Computed values

r²SCAN predicts that Ca1 Pd2 (P63/mmc, #194) has a cell volume per atom of 18.8 Å3/atom.
r2SCAN+U gives CoMn3(PO4)4 (Pm) an elastic stiffness constant C46 of -2.3 GPa.
r²SCAN gives K2PO3F (Pnma) a hole mass along the b-axis of 2.6 mₑ, a hole effective mass along the c axis of 3.0 mₑ and a hole effective mass along the a axis of 44 mₑ.
r²SCAN gives TaMn3 (P3m1) an unscreened plasma frequency of 1.27 eV, an rms electron group velocity at E_F of 1.24 ×10⁵ m/s, a ρ_0 × λ of 42.1 ×10⁻¹⁶ Ω m², a minimum plasma frequency of 1.15 eV, a ħω_p (max) of 1.49 eV and a ρ × λ (best axis) of 32.7 ×10⁻¹⁶ Ω m².
r²SCAN gives Au1 In1 (P63/mmc, #194) a L* (CIELAB colour) of 90, a CIELAB a* of 0.00, a b* of 0.00 and a chroma (C*_ab) of 0.00.
r²SCAN gives Mg1 Sc1 Zn4 (P6/mmm, #191) a L* (CIELAB colour) of 76, a CIELAB a* of 5, a b* of -3 and a chroma (C*_ab) of 6.
r2SCAN+U gives Ag1 La7 Mn8 O24 (Pm-3m, #221) an orbital-resolved DOS at E_F for Ag 4d (eV⁻¹ per Ag atom) of 0.001, an orbital-resolved DOS at E_F for La 5d (eV⁻¹ per La atom) of 0.002, an orbital-resolved DOS at E_F for La 4f (eV⁻¹ per La atom) of 0.001, an orbital-resolved DOS at E_F for Mn 3d (eV⁻¹ per Mn atom) of 0.21 and an orbital-resolved DOS at E_F for O 2p (eV⁻¹ per O atom) of 0.050.
r²SCAN gives Ba2Pd6ZnIn (R-3) an incompressibility of 78 GPa.
r²SCAN gives Ag2 Al1 Zn1 (P2/m, #10) an interband part of Im ε(ω) at a photon energy of 3 eV of 10 and an interband part of Im ε(ω) at a photon energy of 5 eV of 3.5.
r²SCAN gives Ga1 Nb2 Ni9 (P4/mmm, #123) a magnitude of the Ga quadrupole coupling constant of 1.05 MHz and a max. NQR freq. (Ga) of 0.524 MHz.
r2SCAN+rVV10 shifted to the HSE06 gap gives Ba2 S4 Si1 (Ama2, #40) a static refractive index n(0) of 2.12, an electronic dielectric constant of 4.48, a real part of the complex refractive index at 589 nm of 2.19, a long-wavelength birefringence of 0.041, a Δn at 589 nm of 0.045 and an Abbe's number of 22.
r²SCAN predicts that Ir1 Mg1 Pd1 Sn1 (F-43m, #216) has a formation energy per atom of -0.48 eV per atom.
r2SCAN+rVV10 predicts that I4 K1 O1 Ta1 (C2, #5) has a calculated minimum direct band gap of 1.14 eV and a calculated energy gap including spin-orbit interaction of 1.04 eV.
r²SCAN gives Ni2 Te1 Y6 (Immm, #71) a DOS(E_F) (with SOC) of 0.79 per eV per atom.
r2SCAN+rVV10 predicts that Ba2ZnHfS5 (Cmc21) has an elastic stiffness constant C44 of 21.4 GPa, an elastic stiffness constant C55 of 38.3 GPa and an elastic stiffness constant C66 of 35.3 GPa.
r2SCAN+rVV10 predicts that Ir1 La4 Se2 Te1 (P2/m, #10) has an interband part of Im ε(ω) at a photon energy of 3 eV of 8.9 and an interband part of Im ε(ω) at a photon energy of 5 eV of 9.1.
r2SCAN+rVV10 gives Mg2 Se1 Te1 (I-42d, #122) a basal-plane hole effective mass of 1.8 mₑ and a hole effective mass along the c axis of 1.1 mₑ.
HSE06 gives Rb2 Se8 U3 (C2/m, #12) a calculated band gap E_g of 0.42 eV.
r²SCAN gives Nd2 S5 Th1 (Pnma, #62) a cell volume per atom of 23.7 Å3/atom.
r2SCAN+U+rVV10 predicts that O8 S2 V1 (C2/m, #12) has a magnitude of the S quadrupole coupling constant of 9.29 MHz and a max. NQR freq. (S) of 4.71 MHz.
r2SCAN shifted to the HSE06 gap predicts that As4 Ge1 Si2 (I-42m, #121) has an ordinary index n_o at 589 nm (E ⊥ c) of 5.10 and a c-axis refractive index at 589 nm of 4.59.
r2SCAN+rVV10 gives C12H14Cl4N4O2Pt (P-1, #2) a Pugh ratio (K/G) of 2.74, a longitudinal wave velocity of 3.45 km s⁻¹, a shear wave velocity of 1.71 km s⁻¹, an average sound velocity of 1.92 km s⁻¹, a T_D of 258 K and a κ_L,min of 0.78 W/m-K.
HSE06 predicts that Sc4 Si1 Te3 (I4/mmm, #139) has a calculated energy gap including spin-orbit interaction of 0.00 eV.
r²SCAN predicts that RbAg2Ca2F7 (C2/m) has a cell volume per atom of 16.5 Å3/atom.